* Mo2WSTe3Se2 (space group Cm, no. 8): r2SCAN+rVV10 volume 23.3 Å³ per atom
* Pt2Pd4Ge3 (space group Amm2, no. 38): r2SCAN+SOC volume 15.2 Å³ per atom
* CaCu2AsP (space group P3m1): PBEsol volume 17.7 Å³ per atom
* Fe3Ir (space group Pmmn): r2SCAN (remark: doubtful: it relaxed to a cell whose proportions differ from the given one's by over 8%) volume 13.0 Å³ per atom